Calculated properties

Compound	Symmetry	Case	Method	Result
SnPb₄S₃Se₂	I4/mmm, #139	-	HSE	calculated energy band gap 0.49 eV
Co₂NiCu₂	C2/m, #12	+1% [010] uniaxial strain	optPBE-vdW	calculated energy band gap 0.00 eV
FeAu₂In₂	P3̄m1, #164	-	PET-OMat-S (machine-learned potential)	wavenumber of the lowest-lying optical phonon at the Brillouin zone centre (negative if imaginary) 43.88 cm-1
MnCo2PtNi4	P4/mmm	-	HSE	net magnetic moment μ 1.43 μB per atom